Gd<sub>3</sub>FeAlS<sub>7</sub> [P6<sub>3</sub>] by r2SCAN meta-GGA → electron effective mass 5.70 mₑ
CrTiF6 [No. 2] by r²SCAN+U → shortest Cr–F distance 1.91 Å, shortest Ti–F distance 1.97 Å
Ca<sub>3</sub>Bi<sub>2</sub>O<sub>7</sub> [Cmc2<sub>1</sub>] by r2SCAN meta-GGA → Fermi-level density of states 0.21 per eV per atom
Nb2CoPt [P4/mmm] by r2SCAN meta-GGA → largest sphere-integrated spin magnetic moment 1.43 μ_B
LaInGaSn [Pmmm] by r2SCAN meta-GGA → free-carrier plasma energy without interband screening 6.03 eV, lowest principal unscreened plasma frequency 5.69 eV, lowest plasmon energy 12.85 eV, localised surface plasmon Q factor (−ε<sub>1</sub>/ε<sub>2</sub>) for 633 nm light 0.81, solar absorptance at zero transmittance 28 %, visible light transmittance of a 10 nm film 20 %
Ag2PbFeF8 [P2/m] by r²SCAN+U → electron DOS effective mass 4.7 mₑ, N<sub>c</sub> at 300 K 2.6e+20 cm^-3, energy separation to the next conduction band of the same spin 3.35 eV, energy of the opposite-spin conduction band minimum above the CBM 2.15 eV, m<sub>h</sub> 6.6 mₑ, m*<sub>DOS</sub>,h 5.1 mₑ
CaAl<sub>6</sub>(SO<sub>4</sub>)<sub>4</sub>(OH)<sub>12</sub> [R-3m] by HSE06 hybrid DFT → theoretical E<sub>g</sub>^SOC 7.95 eV
Sc<sub>5</sub>HfPd<sub>6</sub> [Immm] by r2SCAN meta-GGA → density of states at the Fermi level with spin-orbit coupling 0.67 per eV per atom
CuNiSnO4 [Imma] by HSE06 hybrid DFT → size of the largest magnetic moment inside any nickel atomic sphere 1.69 μ_B, size of the largest magnetic moment inside any copper atomic sphere 0.75 μ_B
La<sub>2</sub>PtAg [P4/mmm] by r2SCAN meta-GGA → free-carrier plasma energy without interband screening 5.15 eV, lowest principal unscreened plasma frequency 4.89 eV, lowest plasmon energy 10.75 eV, solar absorptance at zero transmittance 44 %, visible light transmittance of a 10 nm film 29 %, width of the energy range where the principal components of Re ε differ in sign 0.00 eV
Ag14AuAs [Amm2] by r2SCAN meta-GGA → unscreened plasma frequency 4.67 eV, √⟨v_F²⟩ 6.90 ×10⁵ m/s, figure of merit ρ<sub>0λ</sub> 17.2 ×10⁻¹⁶ Ω m², minimum unscreened plasma frequency 4.57 eV, maximum Drude plasma frequency 4.73 eV, ρλ product along the best axis 16.8 ×10⁻¹⁶ Ω m²
Sc3CrS6 [R-3] by r2SCAN meta-GGA → average Bader charge of Sc 1.87 e, average Bader charge of Cr 1.44 e, average Bader charge of S -1.18 e